Computed values

r2SCAN gives a Zn atom (bonded to 4 O; 2.43 Å from the defect) at interstitial H (charge +1; as a hydroxyl; nearest metals Zn at 2.4 Å, In at 2.5 Å, Zn at 2.7 Å, In at 2.7 Å and Ga at 3.0 Å) in a-In–Ga–Zn–O with cation ratio In:Ga:Zn = 2:1:3 (remark: such values missed their lab check; a learned potential made the glass; includes a lasting rearrangement of the glass) a ⁶⁷Zn quadrupolar coupling constant C_Q of 23.2 MHz and an electric-field-gradient (EFG) asymmetry η of 0.35.
r2SCAN predicts that interstitial F (F(i)) diffusion in zirconium(IV) carbide (ZrC) [Fm-3m, cubic] (at rest F takes a site of C and pushes that atom out, at the highest saddle for diffusion in three dimensions, F next to 1 C) has a shortest F-C interatomic distance of 1.52 Å, a F offset from the nearest ideal C position of 1.08 Å and a jump length λ of the fluorine atom of 1.44 Å.
DD-r2SCAN gives a Sr–vacancy defect pair (Sr(Hf)–Va(O)) in monoclinic hafnium(IV) oxide (in its lowest form at each charge) (remark: not checked against measurements) a V_rel (q = -1, E_F = VBM) of 8.7 Å^3 and an Ω_rel for q = -1 with E_F at the conduction-band minimum of 7.4 Å^3.
r2SCAN gives a N–vacancy defect pair (N(i)–Va(Li)) in Al3Li [Pm-3m, cubic] a relaxation volume V_rel calculated with a supercell of 216 lattice sites of -2.7 Å^3, a nearest defect atom–Al distance of 1.94 Å, an offset of the N atom from the centre of the vacant lattice site of 2.06 Å and a net atomic charge of the N defect atom from Bader analysis of -2.71 e.
LAK on r2SCAN geometries predicts that an In atom (bonded to 5 O; 3.99 Å from the defect) at an O vacancy (charge 0; the missing O was bonded to 4 In; nearest metals In at 1.9 Å, In at 2.2 Å, In at 2.3 Å, In at 2.7 Å and In at 3.9 Å) in a-In–Ga–Zn–O with cation ratio In:Ga:Zn = 4:1:1 (remark: such values missed their lab check, which had only other elements; a learned potential made the glass) has a ¹¹⁵In NMR quadrupolar coupling parameter C_Q of 245 MHz.
CCSD(T)//ωB97X-D3(BJ) gives the gas-phase dissociative electron attachment e⁻ + Ta(NtBu)F → TaF + NtBu⁻ (remark: not checked against measurements; spin-contaminated) a thermochemical reaction threshold ΔE(0 K) of 5.68 eV.
r2SCAN on r2SCAN+rVV10 geometries gives a surface Si atom (bonded to 4 N; 0.3 Å below the adsorbate-free surface's top heavy atom) beside reacted MoF6 (split into F3Mo (on N) and 3 × F (on Si)) on bare β-Si3N4(0001) (coverage 0.67 per nm²) (remark: the surface is metastable, as it has a lower form; other products may be lower) a Bader charge on Si in the ground state of 3.06 e and a Bader charge of Si with the core hole (hole charge included) of 3.00 e.
RPBE predicts that Cu6Sn5 [C2/c, monoclinic] (η′-phase structure, axes b < c < a, β = 98°, in shear on (100) along [010], other stresses relaxed) (remark: not checked against measurements; earlier instabilities weren't tested) has an engineering shear strain γ_m corresponding to the stress maximum of 19.2 %.